Simulation summary

- titanium iron copper antimonide Ti2Fe2CuSb2 (No. 160), double counting: fixed, bands: r2scan, kelvin: 600: r2SCAN+DMFT at 600 K with a fixed double counting magnetic-ion share of the DMFT DOS at the gap edge where that share is smaller (0 if gapless or if a wide band sets the gap) 0.00 %
- intermetallic Nb2MnBe2Al (No. 63): GGA-PBEsol computed VBM–CBM gap 0.00 eV
- CoNi (P-6m2): r²SCAN modulus of elasticity in shear 101 GPa, Young's modulus (Y) 263 GPa [observed: CoNi (fcc, Fm-3m): shear modulus = 69.6 GPa, Young's modulus = 183.4 GPa (tensile test)]
- sodium magnesium tungsten oxide Na12Mg2W3O17 (No. 2), (-115) surface: r2SCAN+rVV10 ionization potential (IP) 3.74 eV
- yttrium silver scandium oxide YAg2ScO4 (No. 13): r²SCAN volume per atom 15.1 Å³ per atom
- iron boride Fe3B4 (No. 71), (121) surface: r²SCAN surface formation energy 1.90 J/m2
- cobalt iron ruthenium sulfide Co2FeRuS5 (No. 82): r2SCAN+rVV10 (remark: the magnetic order is undecided) net spin moment 0.07 μB/atom
- bismuth indium oxide BiInO4 (No. 14): r²SCAN modulus of elasticity in shear 67 GPa, Young's modulus (Y) 175 GPa
- (11-24) chromium arsenide surface (No. 194): r²SCAN surface formation energy 1.30 J/m2
- strontium nickel phosphide SrNi5P3 (No. 63), (112) surface, treated as non-magnetic: r²SCAN WF 4.14 eV
- CuCdSi3As5 (No. 9): r2SCAN+rVV10 computed VBM–CBM gap 0.43 eV
- Ag2SrAs2O7 (No. 5): a learned potential, on a structure that the potential relaxed and DFT didn't equilibrium volume V_0 from ML force field relaxation only (no DFT relaxation) 14.65 Å³ per atom, MLFF formation energy E_form of the MLFF-optimised structure without DFT re-optimisation -1.587 eV/atom, MLP-predicted formation energy with respect to competing phases for a structure relaxed by the MLP only, without DFT 31 meV atom⁻¹